Hf₃Sc₃Ru₄Ga₂ in I4/mmm, #139 by WC (remark: doubtful: it includes the strain energy of another functional's geometry) => energy of mixing from Sc3Ru2Ga and Hf3Ru2Ga in the P4/mmm structure -51.27 meV/atom